Calculated properties

With LDA, we obtain for a (11-20)-oriented surface of CuPt-ordered InAs0.5Sb0.5 (film thickness 6.6 Å) a nearest-neighbor distance averaged over all atoms of 2.648 Å, a film thickness measured between the outermost atomic centers of 5.127 Å and a minimum nearest-neighbour distance of 2.584 Å.

With PBE, we obtain for Br3 Cd1 Cl3 Cs2 Pb1 (#65) (remark: doubtful: the cell and its end members may not have kept one structure) an enthalpy of mixing ΔH_mix from the P4/mmm end members Cs2PbCdCl6 and Cs2PbCdBr6 of 13.08 meV atom⁻¹.

Calculations on a (100)-oriented surface of As1 Ga2 N1 (#31) (film thickness 5.4 Å) with r²SCAN yield an E_vac − E_CBM of 4.16 eV.

Calculations on the neutral Cu interstitial (Cu_i) in ordered Ge0.25Si0.75O2 (#5) (24-atom host supercell) with r²SCAN yield a largest host-atom relaxation distance of 0.867 Å.

Calculations on a (110)-oriented surface of cubic boron monoarsenide (film thickness 15.3 Å) with LDA yield an E_vac − E_VBM of 5.26 eV.

Calculations on an In-on-Nb substitution (InNb) in Nb1 O4 Zr1 (#115) (-2.4% biaxial strain in the (001) plane, 1/4 doping) with r²SCAN (remark: doubtful: it includes the strain energy of another functional's geometry) yield a substitution energy of 0.65 eV.

Calculations on K2 Na1 Sb1 (#186) with PET-OMAD-S (machine-learned potential) (remark: doubtful: the cell and its end members may not have kept one structure) yield an enthalpy of mixing ΔH_mix from the P63/mmc end members Na3Sb and K3Sb of 34.51 meV atom⁻¹.

With optB88-vdW, we obtain for Mo1 S1 Te3 W1 (#156) an average volume per atom of 24.7 Å³ per atom.

With LDA, we obtain for the (11-20) surface of NiZnInSb (P3m1) (6.4 Å film) (remark: doubtful: it includes the strain energy of another functional's geometry) a γ_surf of 1.07 J m-2.

With PBE0@PBE, we obtain for a (11-20)-oriented surface of CuPt-ordered InP0.5As0.5 (film thickness 4.2 Å) a calculated band gap of 2.95 eV.

With LDA, we obtain for a (11-20)-oriented surface of BiSb (bismuth antimonide) (#160) (film thickness 6.6 Å) a nearest-neighbor distance averaged over all atoms of 2.846 Å, a film thickness measured between the outermost atomic centers of 4.197 Å and a minimum nearest-neighbour distance of 2.751 Å.

Calculations on HgTe (I-4m2) with LDA yield a N(E) within ~0.2 eV of E_F of 0.395 states/eV per atom and an average Fermi velocity of 10.94 10⁵ m/s.

With LDA, we obtain for an isolated sheet of 2H-vanadium(IV) telluride (#194) (2L) (remark: doubtful: it includes the strain energy of another functional's geometry) a cleavage energy E_cl of 0.31 J m-2.

Calculations on a (11-20)-oriented surface of As3 Ga1 Ti2 (#187) (film thickness 7.2 Å) with r²SCAN yield a N(E) within ~0.2 eV of E_F of 0.437 states/eV per atom.

Calculations on an Al-on-Sn substitution (AlSn) in O6 Si2 Sn1 (#5) (site fraction 1/4) with PBE yield a substitution energy of -2.15 eV.

Calculations on a (010)-oriented surface of Al2 As1 In2 N3 (#8) (film thickness 3.5 Å) with LDA (remark: doubtful: it includes the strain energy of another functional's geometry) yield a γ_surf of 0.71 J m-2.

With PET-OMat-S (machine-learned potential), we obtain for a (100)-oriented surface of LuCrO3 (lutetium chromite) (#62) (film thickness 8.2 Å) (remark: not the ground state) a γ_surf of 1.62 J m-2.

Calculations on Al4 As6 In3 P1 (#8) with MACE-MPA-0 (machine-learned potential) yield an incompressibility of 69 GPa.

Calculations on a (111)-oriented surface of Al3 Rh1 (#221) (film thickness 11.1 Å) with WC yield a N(E) within ~0.2 eV of E_F of 0.320 states/eV per atom.

With LAK, we obtain for a neutral missing W atom (VW) (site 1 of 2) in ordered W0.75Mo0.25S2 (#44) (24-atom supercell, referenced to the pure elements) (remark: doubtful: it includes the strain energy of another functional's geometry) an E_form of 6.57 eV.

Calculations on the (100) surface of collapsed tetragonal CaFe2As2 (I4/mmm) (3.9 Å film) with LDA (remark: doubtful) yield a N(E) within ~0.2 eV of E_F of 1.110 states/eV per atom.

Calculations on a (010)-oriented surface of Ag1 Cu2 Ni1 (#11) (film thickness 7.9 Å) with r2SCAN+rVV10 (remark: doubtful: it includes the strain energy of another functional's geometry) yield a γ_surf of 1.73 J m-2.

With PBEsol, we obtain for Mo1 Ni1 Si4 (#12) an average volume per atom of 14.2 Å³ per atom.

With PBE, we obtain for the (11-20) surface of YScAlN3 (P3m1) (9.5 Å film) an E_vac − E_VBM of 2.91 eV.

Calculations on a (10-10)-oriented surface of C3 Nb1 Ta2 (#164) (film thickness 8.2 Å) with PBE yield a γ_surf of 3.20 J m-2.

Calculations on Mg1 O6 Zn5 (#156) with PBE yield a heat of formation of -1.62 eV atom⁻¹.

With PBE+D3(BJ), we obtain for neutral interstitial F (F_i) in KAuF4 (potassium tetrafluoroaurate(III)) (#140) (24-atom supercell, referenced to the pure elements) an E_form of 0.36 eV.

With PET-OMat-S (machine-learned potential), we obtain for a (11-20)-oriented surface of ordered AgCl0.5Br0.5 (#166) (film thickness 8.1 Å) a γ_surf of 0.22 J m-2.

Calculations on a neutral O vacancy (site 2 of 4) in MgZn2O3 (C2/m) (24-atom cell) with PBEsol yield an average outward breathing displacement of the defect's nearest neighbours of -0.054 Å and a largest host-atom relaxation distance of 0.278 Å.

Calculations on a neutral Ta vacancy in TaNb2N3 (R32) (under -1% of biaxial strain in the (0001) plane, 24-atom cell) with PBE (remark: doubtful: the moment doesn't fit the electron count, so bands are partly filled on this k-mesh) yield a total magnetic moment per cell of 0.813 μ_B and a maximum local spin moment of 0.096 μ_B.

With PBEsol, we obtain for Ge1 Na4 O6 Si1 (#8) an incompressibility of 61 GPa.

With MACE-MPA-0 (machine-learned potential), we obtain for the (11-20) surface of LaNi2Si (R-3m) (8.0 Å film) a γ_surf of 1.29 J m-2.